Computed values

## bare W(110), tricarbonyl(trimethylenemethane)ruthenium adsorbed on a full inhibitor layer of aniline (bound by aniline → C6H6N* + ½ H2; 2.0 per nm²), less one molecule per cell,, 1.48 nm² cell, gas at 10 Pa
transition-state theory on rev-vdW-DF2//r2SCAN+rVV10 results
remark: not checked against measurements; the adsorbed molecule has taken so much charge that it has all but reacted; with estimated vibrations
log10 of the equilibrium fractional coverage by the intact molecule, ignoring reactions (250 °C): 0.0

## OH- and NH-terminated β-Si₃N₄(0001) (6.0 OH/nm², 6.0 NH/nm²), tricarbonyl(cycloheptatriene)molybdenum adsorbed, supercell area 1.50 nm², p_gas = 10 Pa
transition-state theory on ωB97M-V//r2SCAN+rVV10 results
remark: not checked against measurements; the slab has a lower form
log10 of the equilibrium fractional coverage by the intact molecule, ignoring reactions (250 °C): -6.7

## amorphous HfO₂ surface with an OH density of 6.7 nm⁻², (cyclopentadienyl)tris(dimethylamido)hafnium adsorbed on a full inhibitor layer of methanethiol (bound by MeSH + OH* → CH3S* + H2O; 3.3 per nm²), supercell area 1.19 nm², p_gas = 10 Pa
transition-state theory on ωB97M-V//r2SCAN+rVV10 results
remark: not checked against measurements; one patch of a glass that a learned potential made; with estimated vibrations
log10 of the equilibrium fractional coverage by the intact molecule, ignoring reactions (250 °C): -4.9

## amorphous SiO₂ surface with an OH density of 4.1 nm⁻², RuO4 adsorbed on a full inhibitor layer of 2,2,6,6-tetramethyl-3,5-heptanedione (enol) (bound by Hthd + OH* → C11H19O2* + H2O; 1.4 per nm²), less one molecule per cell,, supercell area 1.45 nm², p_gas = 10 Pa
transition-state theory on rev-vdW-DF2//r2SCAN+rVV10 results
remark: not checked against measurements; one patch of a glass that a learned potential made; the slab has a lower form; with estimated vibrations
log10 of the equilibrium fractional coverage by the intact molecule, ignoring reactions (250 °C): -8.5

## clean TiN(100) surface, bis(ethylcyclopentadienyl)ruthenium adsorbed on a full inhibitor layer of N,N-dimethylaniline (bound by PhNMe2 → C8H10N* + ½ H2; 2.2 per nm²), less one molecule per cell,, supercell area 1.78 nm², p_gas = 10 Pa
transition-state theory on optB88-vdW//r2SCAN+rVV10 results
remark: not checked against measurements; its electronic state is in doubt; with estimated vibrations
log10 of the equilibrium fractional coverage by the intact molecule, ignoring reactions (250 °C): -0.3

## amorphous Al2O3 with 7.2 OH per nm², MoO2Br2 adsorbed on a full inhibitor layer of bis(dimethylamino)dimethylsilane (bound by SiMe2(NMe2)2 + H* → SiC4H12N* + C2H7N; 1.8 per nm²), less one molecule per cell,, 1.11 nm² cell, gas at 10 Pa
transition-state theory on optB88-vdW//r2SCAN+rVV10 results
remark: not checked against measurements; one patch of a glass that a learned potential made; the slab has a lower form; with estimated vibrations
log10 of the equilibrium fractional coverage by the intact molecule, ignoring reactions (400 °C): -3.6